Computed values

Calculations on a Si atom (bonded to 3 Si at 2.28 to 2.35 Å; 0.0 Å from the defect's centre; 1.2 Å into the Si from the interface) at a Si dangling bond (backed by three Si, a centre of the Pb family) (charge -1; 1.2 Å into the Si from the interface) in a stack of SiO2 on Si(001) (model 2) with DFT-HSE06 (remark: one small model of the interface) yield an intrinsic-atomic-orbital (IAO) charge of Si (ground state) of -0.39 e.